Simulation summary

Fe₄Ti₂SiGe (P4/mmm, #123), 3/3 superlattice | DFT-HSE06 | computed band gap: 1.89 eV
Mo2Ni3Pt3 (R-3m), 1 + 1 superlattice | EAM (force field) | bulk modulus: 178 GPa
Ti₄MnCr (Cmme, #67), 2/2 superlattice | PET-OMat-S (machine-learned potential) | bulk modulus: 125 GPa
MnFeW2P4 (P-3m1), 1 + 1 superlattice | PET-OMat-S (machine-learned potential) | shear modulus (Hill average): 101.1 GPa | Young's modulus (Hill average): 255.5 GPa | highest zone-centre vibration of the computed cell: 409.6 cm⁻¹ | Poisson's ratio (Hill average): 0.264 | longitudinal speed of sound in a polycrystal: 5.822 km/s | transverse speed of sound in a polycrystal: 3.298 km/s